First-principles data

HSE06 hybrid DFT run on YLuV2O8 in I-4m2 (remark: doubtful: it includes the strain energy of another functional's geometry) finished: mixing enthalpy with respect to I41/amd LuVO4 and I41/amd YVO4 = 0.713 meV atom⁻¹